DFT results

formula & system & method & remark & result \\
\hline
CH3 adsorbed on amorphous Al2O3 with 7.2 OH per nm² & coverage 0.90 per nm², intact & r2SCAN+rVV10 & one small patch, and a learned potential made the glass; the surface is metastable, as it has a lower form & shortest bond from adsorbate C to surface Al 2.62 Å; largest change in C-H bond length on adsorption 0.004 Å \\
CHCHCHCHCHCHCCH adsorbate on the aluminum-terminated (001) face of θ-CuAl$_2$ & - & rev-vdW-DF2 & - & shortest bond from adsorbate C to surface Al 2.00 Å; longest C-C bond length within the adsorbate 1.53 Å \\
EtCp adsorbed on Al-terminated RuAl(100) & - & rev-vdW-DF2 & - & shortest bond from adsorbate C to surface Al 2.23 Å; longest C-C bond length within the adsorbate 1.53 Å \\
cyclo[C(CC)CCHCHCH] adsorbed on Al/Ni-terminated NiAl(110) & - & rev-vdW-DF2 & - & shortest bond from adsorbate C to surface Al 1.96 Å; shortest bond from adsorbate C to surface Ni 2.01 Å; longest C-C bond length within the adsorbate 1.49 Å \\
CH3C(C)CH adsorbed on Al-terminated γ-TiAl(110) & - & rev-vdW-DF2 & - & shortest bond from adsorbate C to surface Al 2.04 Å; shortest bond from adsorbate C to surface Ti 2.13 Å; longest C-C bond length within the adsorbate 1.51 Å; C-H bond length within the adsorbate 1.10 Å \\